At the r2SCAN on HSE06 geometries level, the vacancy–tin complex (v(Ga)–Sn(Ga)) in wurtzite gallium nitride in P63mc (charge +1, spin 3/2, about Cs symmetry, nucleus: Ga with 4 N at 1.93 to 1.95 Å, 1.93 Å from the atom with the most spin, mean of 2 alike, the higher in isotropic coupling's size of 2 such) (remark: the ground state is unsure) shows a quadrupole coupling eQVzz/h of ⁶⁹Ga of 8.99 MHz and a net spin on the atom (in its Voronoi cell) of -0.006 electrons.
At the r2SCAN on HSE06 geometries level, the titanium–aluminum complex (Ti(Ga)–Al(Ga)) in beta-gallium oxide (charge 0, spin 1/2, on the Ga site with 6 O at a mean 2.00 Å and the Ga site with 6 O at a mean 2.00 Å, about C1 symmetry, nucleus: Ga with 4 O at 1.83 to 1.87 Å, 3.29 Å from the atom with the most spin) (remark: the sign means little, as η is near 1) shows a quadrupole coupling eQVzz/h of ⁶⁹Ga of 15.1 MHz.